According to HSE06's gap, shifted by Allen-Heine-Cardona theory (r2SCAN) and a learned potential's expansion (of a structure that only it relaxed), Li$_{2}$SrSe$_{2}$ (P$\bar{3}$m1) has a 300 K electronic band gap with lattice vibrations treated in r²SCAN of 3.57 eV. At the r2SCAN+D4 level, TiSe$_{5}$ (Cmcm) shows a cell volume per atom of 24.6 Å³/atom. At the r2SCAN+rVV10 level, the $\mathrm{Pd_{i}}$ defect in ordered MgSnAs$_{1.5}$P$_{0.5}$ (C2) shows a binding energy E$_{b}$ of one inserted Pd atom of -0.48 eV, a lattice volume expansion due to a single palladium interstitial of 8.3 Å³ and a change in the cell's net magnetic moment due to a single palladium interstitial of 0.00 μ_B. At the DFT-r2SCAN level, actinium mononitride (P6$_{3}$mc) (remark: no self-trapped carrier was found) shows an E$_{ST}$(h⁺) of 0.00 eV. At the r2SCAN+rVV10 level, CdAlAsSe (R3m) shows a modulus of rigidity of 13 GPa and a Young's modulus (Y) of 36 GPa. At the DFT-r2SCAN level, chalcopyrite BeSnAs2 (I-42d) shows a r2SCAN electronic dielectric constant of 11.41. According to DFT-r2SCAN, CaGa$_{2}$Sb$_{2}$O$_{7}$ (R32) has a formation energy per atom of -1.99 eV per atom. According to DFT-r2SCAN, TaNiP (Pnma) has a formation energy per atom of -0.81 eV per atom. According to r2SCAN+rVV10, Ga2Te2S (Imm2) has a D$_{calc}$ of 5.01 g/cm^3, a ΔE vs. competing phases of 35 meV per atom and an energy of cohesion of 3.33 eV per atom. According to DFT-r2SCAN, Ba$_{2}$Ni$_{2}$Rh (P$\bar{3}$m1) has a net magnetization of 0.00 μ_B/atom. According to r2SCAN+rVV10, the $\mathrm{F_{i}}$ defect in AgSn$_{2}$Sb$_{3}$ (Cc) has a binding energy E$_{b}$ of one inserted F atom of 3.06 eV, a lattice volume expansion due to a single fluorine interstitial of -2.5 Å³ and a change in the cell's net magnetic moment due to a single fluorine interstitial of 0.00 μ_B. According to DFT-r2SCAN, ScHf$_{2}$Sb (Cmcm) has a cell volume per atom of 22.9 Å³/atom. At the r2SCAN+rVV10 level, a (01$\bar{1}$2) slab of K$_{2}$Ca$_{2}$(CO$_{3}$)$_{3}$ (R3) shows an E$_{surf}$ of 0.72 J/m2. At the r2SCAN+rVV10 level, Rb2In7Bi (P4mm) shows a net magnetization of 0.00 μ_B/atom. At the r2SCAN+rVV10 level, Hf$_{5}$Ga$_{3}$ (P6$_{3}$/mcm) shows a bulk modulus B of 131 GPa. At the DFT-r2SCAN level, Sr$_{3}$Mn$_{2}$O$_{6}$ (I4/mmm) shows a formation energy per atom of -2.69 eV per atom. According to DFT-r2SCAN, a (0 0 1) slab of Sc$_{2}$TiN$_{3}$ (I4/mmm) (remark: on (001), next to N and Sc) has a dissociation barrier of adsorbed H$_{2}$ (r2SCAN) of 0.71 eV, a dissociative adsorption barrier of gas-phase H$_{2}$ (r2SCAN) of 0.634 eV, a DFT-r2SCAN energy of side-by-side H$_{2}$ dissociation products of 0.59 eV and a transition-state energy E$_{TS}$ for dissociative adsorption of H$_{2}$ (r²SCAN) of 0.63 eV. According to r2SCAN+rVV10, LiSnSbSe$_{3}$ (P3m1) has a net magnetization of 0.00 μ_B/atom. According to r2SCAN+U, MgVO3 (Pnma) has a D$_{calc}$ of 4.30 g/cm^3 and a ΔE vs. competing phases of 79 meV per atom. At the r2SCAN+rVV10 level, a (1 0 0) slab of CsI$_{7}$ (Cmcm) shows an E$_{surf}$ of 0.12 J/m2. According to DFT-r2SCAN, HfTi$_{3}$CN$_{3}$ (Pm$\bar{3}$m) has a cell volume per atom of 10.2 Å³/atom. At the HSE06+D3 level, CsSmZnTe$_{3}$ (Cmcm) shows a D$_{calc}$ of 5.88 g/cm^3 and a ΔE vs. competing phases of -12 meV per atom. When CsSmZnTe3 (Cmcm) is measured, the density is 5.575 g/cm³ (orthorhombic, 153 K, calculated from X-ray cell). At the DFT-r2SCAN level, Fe$_{7}$PtSe$_{16}$ (R$\bar{3}$) (remark: the magnetic order is undecided) shows a net magnetization of 0.04 μ_B/atom. At the r2SCAN+U level, m-lithium manganese dioxide shows a bulk modulus B of 111 GPa.